First-principles data

bare diamond(100), with symmetric dimers (2×1), Hf atom (bonded to 4 Cl, and to C of the surface) of intact adsorbed HfCl4, surface coverage 0.99 nm⁻²; PBEsol ΔSCF on r2SCAN+rVV10 geometries (remark: not checked against measurements; a lower magnetic state wasn't used; less sure, as electrons probably drifted into a level that the hole pulls down; less sure for a transition metal in a compound); core-level Hf 4f7/2 binding-energy shift (relative to Hf bonded to 4 Cl in gaseous HfCl4) -1.73 eV
amorphous HfO₂ with a surface fluorine density of 6.7 nm⁻², surface Hf atom (bonded to 5 O and F, and to F of the adsorbate; 3.3 Å below the adsorbate-free surface's top heavy atom) beside intact adsorbed SiF4, surface coverage 0.84 nm⁻²; r2SCAN ΔSCF on r2SCAN+rVV10 geometries (remark: its lab check passed, but had no case like this; one small patch, and a learned potential made the glass; the surface is metastable, as it has a lower form; a bond of the surface opens; less sure for a transition metal in a compound); core-level Hf 4f7/2 binding-energy shift (relative to the substrate's own line) 0.64 eV; initial-state part of the Hf 4f7/2 shift (relative to the substrate's own line) 0.48 eV; final-state (screening) part of the Hf 4f7/2 shift (relative to the substrate's own line) 0.16 eV
bare Si0.5Ge0.5(100), with buckled dimers (p(2×2)), Hf atom (bonded to 3 N and 5 C, and to Ge of the surface) of intact adsorbed HfCp(NMe2)3, coverage 0.82 per nm²; PBEsol ΔSCF on r2SCAN+rVV10 geometries (remark: not checked against measurements; one random arrangement of the alloy; partly dissociated, with a bond stretched by over 18%; at best metastable, as a reacted form is lower; less sure for a transition metal in a compound); core-level Hf 4f7/2 binding-energy shift (relative to Hf bonded to 3 N and 5 C in gaseous HfCp(NMe2)3) 0.30 eV
bare Ge(100) slab with p(2×2) dimer buckling, Hf atom (bonded to 4 N, and to 2 Ge of the surface) of intact adsorbed Hf(NMe2)4, surface coverage 0.78 nm⁻²; PBEsol ΔSCF on r2SCAN+rVV10 geometries (remark: not checked against measurements; less sure, as electrons probably drifted into a level that the hole pulls down; less sure for a transition metal in a compound); core-level Hf 4f7/2 binding-energy shift (relative to Hf bonded to 4 N in gaseous Hf(NMe2)4) 0.74 eV
non-crystalline Al₂O₃ carrying 7.2 OH per nm² of surface, Hf atom (bonded to 4 N, and to O of the surface) of intact adsorbed Hf(NEt2)4, surface coverage 0.45 nm⁻²; HSE06 ΔSCF on r2SCAN+rVV10 geometries (remark: not checked against measurements; one small patch, and a learned potential made the glass; the surface is metastable, as it has a lower form; at best metastable, as a reacted form is lower; less sure for a transition metal in a compound); core-level Hf 4f7/2 binding-energy shift (relative to Hf bonded to 4 N in gaseous Hf(NEt2)4) -0.54 eV
hydroxylated anatase TiO₂(001) surface (4.7 terminal OH/nm²), Hf atom (bonded to 4 N, and to 2 O of the surface) of intact adsorbed Hf(NMe2)4, surface coverage 0.78 nm⁻²; HSE06 ΔSCF on r2SCAN+rVV10 geometries (remark: not checked against measurements; the real surface's full reconstruction is left out; at best metastable, as a reacted form is lower; less sure for a transition metal in a compound); core-level Hf 4f7/2 binding-energy shift (relative to Hf bonded to 4 N in gaseous Hf(NMe2)4) 1.26 eV
hexagonal La₂O₃ with a bare (0001) surface, Hf atom (bonded to 4 Cl, and to O of the surface) of intact adsorbed HfCl4, surface coverage 0.83 nm⁻²; PBEsol ΔSCF on r2SCAN+rVV10 geometries (remark: not checked against measurements; a little less sure, as it converged slowly; less sure for a transition metal in a compound); core-level Hf 4f7/2 binding-energy shift (relative to Hf bonded to 4 Cl in gaseous HfCl4) -2.68 eV
monoclinic ZrO₂(-111) hydroxylated to 4.5 bridged OH groups/nm², Hf atom (in C16H41HfN4; bonded to 4 N, and to O of the surface) of reacted Hf(NEt2)4 (turned into C16H41HfN4 (with H from the slab, on O)), surface coverage 0.56 nm⁻²; r2SCAN ΔSCF on r2SCAN+rVV10 geometries (remark: not checked against measurements; other products may be lower; less sure for a transition metal in a compound); core-level Hf 4f7/2 binding-energy shift (relative to Hf bonded to 4 N in gaseous Hf(NEt2)4) 0.02 eV; initial-state part of the Hf 4f7/2 shift (relative to Hf bonded to 4 N in gaseous Hf(NEt2)4) 0.80 eV; final-state (screening) part of the Hf 4f7/2 shift (relative to Hf bonded to 4 N in gaseous Hf(NEt2)4) -0.78 eV
adsorbate-free Ir(111), Hf atom (bonded to 3 N and C, and to 2 Ir of the surface) of intact adsorbed HfCp(NMe2)3, surface coverage 0.98 nm⁻²; r2SCAN ΔSCF on r2SCAN+rVV10 geometries (remark: not checked against measurements; partly dissociated, with a bond stretched by over 18%; less sure for a transition metal in a compound); core-level Hf 4f7/2 binding-energy shift (relative to Hf bonded to 3 N and 5 C in gaseous HfCp(NMe2)3, after adding the adsorbate-free surface's work function) 0.30 eV; initial-state part of the Hf 4f7/2 shift (relative to Hf bonded to 3 N and 5 C in gaseous HfCp(NMe2)3, after adding the adsorbate-free surface's work function) 2.68 eV; final-state (screening) part of the Hf 4f7/2 shift (relative to Hf bonded to 3 N and 5 C in gaseous HfCp(NMe2)3, after adding the adsorbate-free surface's work function) -2.38 eV